Simulation summary

Within BEEF-vdW on rev-vdW-DF2 geometries, an ordered monolayer of the amine C18H39N (R-NH2 → RNH2*, R = octadecyl) on bare AlN(10-10) (3.24 molecules per nm², 1 per cell) (remark: this kind of calculation missed its lab check; such changes were mostly too negative; protons moved, so the layer isn't quite the equation's product) is found to have a ΔΦ (vacuum level shift, no band bending) of -0.28 eV.
an N dangling bond (backed by three Si) with added F near the interface of Si3N4 on Si(111) (5.1 Å into the amorphous Si3N4 from interface 1) was studied in r2SCAN meta-GGA (remark: one site in one model; the site was built around H, so may be tight; a lower structure may be missing; not checked against measurements), where its binding energy relative to an isolated F atom with the Fermi level at the Si valence band maximum (positive = bound) equals 0.59 eV, its fluorine binding energy referenced to the free atom for a Fermi level in the middle of the silicon band gap (positive when bound) equals 0.21 eV and its binding energy E<sub>b</sub> with respect to a free F atom (E<sub>F</sub> at the Si CBM, E<sub>b</sub> > 0 if bound) equals -0.17 eV.
an isolated slab with 6 metal-atom layers built from bulk Fm-3m ZrO<sub>2</sub> in the (100) orientation (with 1 H2O taken up on each face per 26 Å² cell) was studied in r2SCAN+rVV10 (remark: not checked against measurements; the film left that phase as it relaxed, and what it became depends on the search), where its CN_eff (cation layer 1 from the surface, two-face average) equals 6.0, its CN_eff (cation layer 2 from the surface, two-face average) equals 6.6 and its CN_eff (cation layer 3 from the surface, two-face average) equals 6.7.
Within HSE06 on r2SCAN geometries, a Ga atom (bonded to 4 O; 3.70 Å from the defect) at interstitial H (charge -1; as a hydroxyl; nearest metals Ga at 2.4 Å, Zn at 2.5 Å, Zn at 3.1 Å, Ga at 3.1 Å and Zn at 3.2 Å) in amorphous Ga-Zn mixed oxide with a molar Ga-to-Zn ratio of 2:1 (remark: such values missed their lab check; a learned potential made the glass; it may ionize in a larger cell; metals trap two of the electrons; the sign means little, as η is near 1) is found to have a NQCC C_Q for Ga-71 of -23.6 MHz.
The reaction Si-O + HCl → Si-Cl + H-O of one molecule with one Si-O bond in amorphous La2Si2O7 (at one 1.61 Å bond picked for a low transition state, with the attacked Si bonded to 4 O, and the leaving O to 1 Si and 2 La at angles of 99° and 109° to the bond) was studied in PBE0-D3(BJ) on r2SCAN+rVV10 geometries (remark: a learned potential made the glass), where its calculated zone-center band gap of the bare supercell before adding the molecule equals 6.96 eV.
A Zn atom (bonded to 4 O; 3.02 Å from the defect) at an O vacancy with one H 2.1 Å away (charge -1; as H on metal; the missing O was bonded to 2 Ga and 1 Zn; the metals nearest to the vacant site are Ga at 1.4 Å, Ga at 1.4 Å, Zn at 1.9 Å, Ga at 3.8 Å and In at 3.8 Å) in InGaZnO<sub>4</sub> in a low-density amorphous state at 5.24 g/cm³ was studied in HSE06 on r2SCAN geometries (remark: such values missed their lab check; a learned potential made the glass; metals trap two of the electrons, and in HSE06 such forms are almost never as stable as charge +1; the sign means little, as η is near 1), where its QCC C_Q for Zn-67 equals 24.5 MHz.
Within r2SCAN meta-GGA, Zr diffusing interstitially in hexagonal Ta<sub>5</sub>N<sub>6</sub> (P6<sub>3</sub>/mcm, no. 193) (remark: not checked against measurements; the ideal crystal is unstable in this method; a lower path may be missing; may be a little too low, as the path may rely on the cell's periodic images) is found to have an energy barrier for migration parallel to [001] of 6.67 eV, an upper-bound activation energy for migration in three dimensions of 7.18 eV, a formation energy of the highest transition state for Zr migration, referenced to bulk Zr of 6.55 eV and an interstitial migration energy E<sub>m</sub> along a path that never takes a substitutional site of 15.23 eV.
substitutional yttrium on an molybdenum site in a-MoN (mean over sites) was studied in r2SCAN meta-GGA (remark: a learned potential made the glass), where its electrons lost by Y according to Bader charge analysis equals 1.77 e, its volume enclosed by the zero-flux surfaces around Y equals 12.1 Å³, its Y magmom equals 0 Bohr magnetons and its distance between Y and the closest atom equals 2.23 angstrom.
Os migration by the vacancy mechanism in PtAl2 (Fm-3m) (on Al's site, paired with a vacancy of Al) was studied in optB86b-vdW on r2SCAN geometries (remark: not checked against measurements), where its impurity–vacancy binding energy (positive if attractive) equals 0.87 eV.
Within ωB97M-V/C-PCM//B3LYP-D4, the cleavage of the Si–O bond by aqueous HF<sub>2</sub>⁻ in the Si(OSiH<sub>3</sub>)(OH)<sub>2</sub>-OSiH<sub>3</sub> cluster model of SiO<sub>2</sub> (no further explicit waters, etchant at 1 mol/L, associative path) (remark: this method missed its lab check; with so few waters the barrier may be far off) is found to have a Δ‡G at 25 °C (greatest increase from the reactants or any preceding local minimum) of 38.0 kJ/mol and a common logarithm of the transition-state theory (TST) rate per bond per second in 1 molar etchant at 25 °C of 6.1.
The etch step (*N)2(*NH)SiF + HCl(g) → (*N)(*NH)SiClF + *NH (HCl breaking the Si-N back bond (to *N)) on a-Si<sub>3</sub>N<sub>4</sub> (4.3 F nm⁻², 4.3 NH nm⁻²) (at the Si that starts bonded to F at 1.59, N at 1.69, N at 1.80 and N at 1.84 Å, whose 1.80 Å bond breaks, 1.16 nm² cell) was studied in r2SCAN+rVV10 (remark: not checked against measurements; one patch of a glass that a learned potential made; one site of one small amorphous model; the surface is metastable, as it has a lower form), where its E<sub>ads</sub> of the reactant (negative if bound) equals -0.40 eV and its reaction energy at the most favourable site found (product relative to separated reactants) equals -1.67 eV.
Within RPBE on r2SCAN geometries, Sn diffusing by the vacancy mechanism in cubic ZrC (Fm-3m, no. 225) (on C's site, paired with a vacancy of C, rich limits set by the pure elements or spontaneous vacancies, ignoring other compounds) (remark: the same calculation in r2SCAN missed its lab check; diffusion in real samples may be far faster) is found to have a diffusion activation energy at the equilibrium vacancy concentration under Zr-rich conditions of 2.71 eV and a diffusion activation energy at the equilibrium vacancy concentration under C-rich conditions of 3.59 eV.
the SiCl<sub>4</sub>* → SiCl<sub>3</sub>* + Cl* elementary reaction on Si-terminated Mo<sub>3</sub>Si ((110) facet) with an Cl precoverage of 4.4 per nm² (1.35 nm² cell) was studied in RPBE//rev-vdW-DF2 (remark: DFT didn't follow the whole path; the reactant is unbound in this method, so this means little), where its barrier height from the adsorbed reactant to the transition state equals 0.58 eV.
Within r2SCAN molecular dynamics, one impact of a neutral 50 eV Ar atom on bare Si<sub>0.5</sub>Ge<sub>0.5</sub>(100)-p(2×2) with asymmetric dimers (incident at 55° from the normal, on a line that passes 1.65 Å from Ge at the top and 1.99 Å from Ge 1.5 Å below the top, slab at 0 K, depths below the host's highest atom, negative above it) (remark: one trajectory, not a mean) is found to have a projectile depth position (t = 0.8 fs) of -3.20 angstrom, a projectile depth position (t = 5 fs) of -2.83 angstrom, a projectile depth position (t = 9.2 fs) of -2.46 angstrom, a projectile depth position (t = 13.4 fs) of -2.09 angstrom, a projectile depth position (t = 17.8 fs) of -1.73 angstrom and a projectile depth position (t = 22.2 fs) of -1.42 angstrom.
Within DFT (PBEsol), a 3-atom zinc nucleus on the surface of monolayer WS<sub>2</sub> (unreacted with the surface) (remark: the same calculation in r2SCAN+rVV10 missed its lab check; the heaped form may be barely stable, or a saddle) is found to have an E<sub>upright</sub>/heaped − E<sub>flat</sub> of 0.65 eV.
Within DFT (PBEsol), the band of the rock of CH3 bonded to N (mixed with the bend of OH bonded to Si; antisymmetric N-C stretch of CH3 bonded to N; the 3rd highest in wavenumber of 3 such; one mode per cell) at the reacting site after the step O-H* + Mo(NMe2)4 → O-Mo(NMe2)3* + HNMe2 on OH-terminated α-cristobalite SiO<sub>2</sub>(101) with 4.9 single Si-OH groups per nm² (1.6 nm² cell) (remark: such values missed their lab check in r2SCAN+rVV10; the product may have lower forms) is found to have a harmonic vibrational frequency of 987 cm-1.
Within DFT (PBEsol), the band of the symmetric C-H stretch of CH3 bonded to Si (3 modes per cell) at the reacting site after the step SiMe3Cl → SiMe3* + Cl* on Si(100)-p(2×2) (clean, buckled dimers) (1.2 nm² cell) (remark: not checked against measurements; the product may have lower forms) is found to have an IR intensity per cell from the dynamic dipole normal to the surface of 1.6 km/mol.
The reaction PH3(g) → PH2* + H* (dissociative adsorption) at two atoms of one trimer (bare As and bare As) on clean InAs(111)B-2×2 (1.92 nm² cell) was studied in RPBE//r2SCAN+rVV10 (remark: not checked against measurements), where its reactant adsorption energy (negative if bound) equals 0.17 eV.
Ti at the Σ = 5 (310)[001] symmetric tilt grain boundary in bcc W (substituting for W, 6.3 solute atoms per nm²) was studied in r2SCAN meta-GGA (remark: the solute's site lies off the boundary plane), where its smallest distance between an titanium atom and any tungsten atom equals 2.56 angstrom, its minimum Ti-Ti distance equals 3.17 angstrom, its net atomic charge of the Ti solute from Bader analysis equals 1.18 e and its expansion normal to the boundary relative to the clean boundary equals -0.04 angstrom.
cubic NbN (Fm-3m, no. 225) (in biaxial tension in (110), equal strains in the plane, free along its normal) was studied in r2SCAN meta-GGA (remark: in r2SCAN the structure is unstable, or nearly so, even before it's strained), where its relative volume change at 0.8% biaxial strain equals 0.8 %, its relative volume change at 2% biaxial strain equals 2.2 %, its relative volume change at 4% biaxial strain equals 4.5 %, its relative volume change at 6% biaxial strain equals 6.6 %, its relative volume change at 7% biaxial strain equals 7.5 % and its relative volume change at 7.5% biaxial strain equals 7.8 %.
Within HSE06 ΔSCF on r2SCAN+rVV10 geometries, a C atom (bonded to 3 H and N; one of 6 alike) of intact adsorbed SiH(NMe2)3 on bare Ge(100), with buckled dimers (p(2×2)) (coverage 0.78 per nm²) (remark: not checked against measurements) is found to have a ΔE<sub>B</sub>(C 1s) relative to gas-phase 3DMAS (C bound to 3 H and N) of 0.99 eV.
Within RPBE + transition-state theory with r2SCAN vibrations, the Si vacancy on the Si termination of C11b-phase WSi<sub>2</sub>(101) (ideal cut, lowest-energy termination) (remark: the same calculation in r2SCAN missed its lab check on pure metals' adatoms; this ideal face wouldn't be stable in equilibrium) is found to have a log10 D of the defect itself, not weighted by its concentration, in cm²/s at 300 °C along [010] of -10.6.
a nitrided SiO<sub>2</sub>/Si<sub>0.75</sub>Ge<sub>0.25</sub>(110) (strained to Si) interfacial N dangling bond backed by two Si (0.3 Å into the amorphous SiO2 from interface 2, total charge 0, reaction: N-H + H′2 → N-H′ + HH′) was studied in HISS (remark: one path at one site in one model; the same calculation in HSE06 missed its lab check), where its forward activation energy equals 3.36 eV, its E<sub>TS</sub> − E<sub>FS</sub> equals 3.36 eV and its energy change of the reaction (products minus reactants) equals 0.00 eV.
Within RPBE//rev-vdW-DF2, CH3 adsorbed on Si-terminated tetragonal MoSi2(112) precovered with 3.6 (Cp) per nm² (1.65 nm² cell) (remark: the same calculation in rev-vdW-DF2 missed its lab check on clean surfaces; the search may have missed a lower arrangement of the layer; the clean surface's cell may differ in width) is found to have a ΔE<sub>ads</sub> relative to the clean surface (positive = weaker adsorption) of 0.82 eV.
SiH<sub>2</sub>F on ZrSi<sub>2</sub>(021) (axes c < a < b), Si termination was studied in optB88-vdW//rev-vdW-DF2 (remark: the same calculation in rev-vdW-DF2 missed its lab check), where its E<sub>f</sub> [HF(g)/SiH<sub>4</sub>(g)/H<sub>2</sub>(g) reference] equals -2.20 eV.
the aqueous equilibrium [Au(C3H4N2)(H2O)3]³⁺ ⇌ [Au(C3H4N2)(OH)(H2O)2]²⁺ + H⁺ (ligand, in any protonation state: imidazole) was studied in r2SCAN-D4/SMD//B3LYP-D4 with no outer waters and a literature proton hydration energy (remark: the same calculation in ωB97M-V/SMD missed its lab check; the method's mean absolute error on like measurements is 4.0 log units), where its acid ionization constant (pK_a) at 25 °C equals -16.6.
Within DFT-LDA, perovskite SrTiO<sub>3</sub>:Nd,Al (1 Nd_Sr + 1 Al_Ti per 8 f.u.) (one quasi-random cell, stress-free, space group P1, pseudocubic axes a ≤ b ≤ c, single domain at 0 K and fixed strain) (remark: the same calculation in r2SCAN+rVV10 missed its lab check; the cell is polar, so this may be a frozen ferroelectric's response; omits the quantum motion that keeps real SrTiO3 non-polar) is found to have an a-axis relative permittivity between −1 and +1 MV/cm of 116, an induced polarization P<sub>ind</sub> (1 MV/cm, E ∥ a, stiffer sense) of 9.88 μC/cm², an energy stored per unit volume at 1 MV/cm along a, in the less easily polarised sense of 4.40 J/cm³, a ΔP<sub>a</sub> at E = 1 MV/cm (softer polarity) of 10.47 μC/cm² and an a-axis stored energy density U at 1 MV/cm for the softer polarity of 4.64 J/cm³.
Within rev-vdW-DF2, the band of the symmetric Si-C stretch of CH3 bonded to Si (one mode per cell) at the reacting site after the step SiMe3Cl → SiMe3* + Cl* on adsorbate-free (-111) face of monoclinic-phase HfO<sub>2</sub> (1.3 nm² cell) (remark: not checked against measurements; the product may have lower forms) is found to have an IR intensity per cell from the dynamic dipole normal to the surface of 0.3 km/mol.
Within a mean-field microkinetic model on optB88-vdW//rev-vdW-DF2 (worse than guessing on published processes), thermal ALD of CuAl on Al/Cu-terminated η2-CuAl(001) (axes b < c < a) from Cu(hfac)(cod), then Al(C2H5)3 (doses: 10 Pa for 2 s then 100 Pa for 10 s, with 5 s purges, cod: 1,5-cyclooctadiene, hfac: hexafluoroacetylacetonate) (remark: this model missed its lab check; the precursor already loosens a ligand as it lands; the model has no sink for the precursor's carbon, so any that stays limits growth; saturation is unsure, as dense layers rebuild the surface; no growth of CuAl, with solid Al2O3 favoured; that may be false, as this functional puts deposition too far uphill; the co-reactant alone keeps depositing its own metal) is found to have a net Al loading per cycle at T = 200 °C of 0.00 atoms/nm², a net Cu loading per cycle at T = 200 °C of 0.00 atoms/nm², a net Al loading per cycle at T = 300 °C of 0.00 atoms/nm², a net Cu loading per cycle at T = 300 °C of 0.00 atoms/nm², a net Al loading per cycle at T = 400 °C of 0.00 atoms/nm² and a net Cu loading per cycle at T = 400 °C of 0.00 atoms/nm².
Within HSE06 at r2SCAN's lattice, Li on In's site in bixbyite In2O3 (Ia-3) (charge 0, C2 symmetry) is found to have a mean Li–O distance over 4 neighbors of the defect Li atom in a 80-site cell with one k-point of 2.103 angstrom and an O–O bond length at the defect (80-site supercell, single k-point) of 1.474 angstrom.
Within r2SCAN meta-GGA, interstitial H at the Sb core of the 30° Shockley partial in cubic AlSb (F-43m, no. 216) (Burgers vector 1/6⟨112⟩, line along ⟨110⟩, glide plane (111), core structure: glide set, with its core atoms paired along the line, one defect per 17.5 Å of line) (remark: this method missed its lab check in Si; the core shifts or is rebuilt, so it depends on the defects' spacing; includes the potential of a charged line, which depends on the cell) is found to have a defect–dislocation binding energy for q = -1, positive for attraction of 0.91 eV and a defect–dislocation binding energy for q = +1, positive for attraction of 0.05 eV.
Within LDA on rescaled PBEsol geometries, the B step (close-packed, with a triangular microfacet) on the N-ended (111) surface of TiN (Fm-3m) (unreconstructed, one layer high) (remark: not checked against measurements; may include a rearrangement that the flat terrace's cell can't make; the unreconstructed terrace may be unstable against steps; fitted to a few narrow terraces) is found to have a prefactor A of the repulsive energy per unit length A/w² between steps a distance w apart of 4137 meV Å.